{"compound": "CsCuVN2", "space_group": "P-4m2", "system": "cell parameters taken from RbCuVN2", "method": "DFT-PBEsol", "nearest-neighbor distance averaged over all atoms [Å]": 2.150, "mean Cs-site bond distance (CN = 10) [Å]": 3.211}
{"compound": "Ta4MoS10", "system": "atomically thin sheet, +3.2% in-plane biaxial strain", "method": "DFT-PBE", "nearest-neighbor distance averaged over all atoms [Å]": 2.484, "thickness t measured between outermost atomic centres [Å]": 3.099, "shortest S–neighbor distance in the first coordination shell [Å]": 2.451, "first-shell S bond distance (max.) [Å]": 2.531}
{"compound": "wurtzite aluminum arsenide", "system": "uniaxially strained by -3.6% along [11-20], zero transverse strain", "method": "DFT-PBEsol", "nearest-neighbor distance averaged over all atoms [Å]": 2.421, "shortest As–neighbor distance in the first coordination shell [Å]": 2.421, "first-shell As bond distance (max.) [Å]": 2.447}
{"compound": "Rb2ScTa2O8", "space_group": "P4/mmm", "system": "on the lattice of Cs2ScTa2O8", "method": "DFT-PBE", "nearest-neighbor distance averaged over all atoms [Å]": 2.290, "mean Rb-site bond distance (CN = 8) [Å]": 3.284}
{"compound": "Ga3PSb2", "space_group": "I-4m2", "system": "on the lattice of In3PSb2", "method": "DFT-PBE", "nearest-neighbor distance averaged over all atoms [Å]": 2.751, "mean Ga-site bond distance (CN = 4) [Å]": 2.778}
{"compound": "Ge9SnSi2", "space_group": "Cm", "system": "uniaxially strained by +4.5% along [010], zero transverse strain", "method": "DFT-r2SCAN", "nearest-neighbor distance averaged over all atoms [Å]": 2.467, "shortest Sn–neighbor distance in the first coordination shell [Å]": 2.612, "first-shell Sn bond distance (max.) [Å]": 2.625}
{"compound": "CsRbTeI6", "space_group": "F-43m", "system": "uniaxially strained by +4.5% along [001], zero transverse strain", "method": "DFT-PBEsol", "nearest-neighbor distance averaged over all atoms [Å]": 3.194, "shortest Te–neighbor distance in the first coordination shell [Å]": 2.935, "first-shell Te bond distance (max.) [Å]": 2.947}
{"compound": "HfTiZr2O8", "space_group": "P-42m", "system": "uniaxially strained by -3% along [001], zero transverse strain", "method": "DFT-PBEsol", "nearest-neighbor distance averaged over all atoms [Å]": 1.962, "shortest Hf–neighbor distance in the first coordination shell [Å]": 2.026, "first-shell Hf bond distance (max.) [Å]": 2.328}
{"compound": "Ru3Co2Ni", "space_group": "P-3m1", "system": "cell parameters taken from Fe3Co2Ni", "method": "DFT-PBE", "nearest-neighbor distance averaged over all atoms [Å]": 2.378, "mean Ru-site bond distance (CN = 8) [Å]": 2.490}
{"compound": "NbW2MoSi8", "space_group": "Cmmm", "system": "+3% biaxial strain in the (100) plane, other dimensions held", "method": "DFT-r2SCAN", "nearest-neighbor distance averaged over all atoms [Å]": 2.644, "shortest Si–neighbor distance in the first coordination shell [Å]": 2.642, "first-shell Si bond distance (max.) [Å]": 2.739}
{"compound": "MgCdZn2O4", "space_group": "P4mm", "system": "on the lattice of MgCdSn2O4", "method": "r²SCAN+rVV10", "nearest-neighbor distance averaged over all atoms [Å]": 2.005, "mean Zn-site bond distance (CN = 4) [Å]": 1.989}
{"compound": "La2ScAlO6", "space_group": "P4/mmm", "system": "on the lattice of La2FeAlO6", "method": "DFT (LDA)", "nearest-neighbor distance averaged over all atoms [Å]": 1.994, "mean Sc-site bond distance (CN = 6) [Å]": 1.911}
{"compound": "CdAl4", "space_group": "R-3m", "system": "uniaxially strained by +2% along [11-20], zero transverse strain", "method": "DFT-PBEsol", "nearest-neighbor distance averaged over all atoms [Å]": 2.851, "shortest Al–neighbor distance in the first coordination shell [Å]": 2.829, "first-shell Al bond distance (max.) [Å]": 3.109}
{"compound": "CuZn2I6", "system": "sheet", "method": "DFT-PBE", "nearest-neighbor distance averaged over all atoms [Å]": 2.665, "thickness t measured between outermost atomic centres [Å]": 3.968, "a [Å]": 3.919, "b lattice parameter [Å]": 24.73, "mean Zn-site bond distance (CN = 6) [Å]": 2.973}
{"compound": "YSc2GaN4", "space_group": "I-4m2", "system": "cell parameters taken from YSc2InN4", "method": "DFT-PBE", "nearest-neighbor distance averaged over all atoms [Å]": 2.291, "mean Ga-site bond distance (CN = 6) [Å]": 2.352}
{"compound": "Pb3C2Ge", "space_group": "P3m1", "system": "uniaxially strained by +4.5% along [0001], zero transverse strain", "method": "DFT-PBEsol", "nearest-neighbor distance averaged over all atoms [Å]": 2.396, "shortest Ge–neighbor distance in the first coordination shell [Å]": 2.710, "first-shell Ge bond distance (max.) [Å]": 2.924}